crystal  method  remark  result
decomposition AlH3Cl* → AlH3* + Cl* over Al-terminated γ-TiAl(110)  r2SCAN+rVV10//rev-vdW-DF2  the same calculation in rev-vdW-DF2 missed its lab check; a bond is so stretched that an adsorbate may be little more than its pieces; the saddle has no imaginary mode on a rigid slab; the slab's lower magnetic state isn't used  ETS − EIS, with the adsorbed reactant as initial state 0.92 eV
CH3OH* dissociation to CH3O* + H* at the (10-15) surface of ruthenium  rev-vdW-DF2  this method missed its lab check  ETS − EIS, with the adsorbed reactant as initial state 0.40 eV; ETS − E(gas-phase reactant) -0.62 eV